DFT results

Ta3SiC4 [P-43m], uniaxially strained by +2% along [001] by CHGNet 0.3.0 (machine-learned potential) => energy relative to the unstrained cell 0.810 meV/atom, uniaxial stress, positive in tension 1.250 GPa
alpha-cristobalite-like CO2 by PET-MAD-S 1.6 (machine-learned potential) => bulk modulus 142 GPa; vs measured: CO2 (I, Pa-3): bulk modulus = 6 GPa (high-pressure phase, zero-pressure value)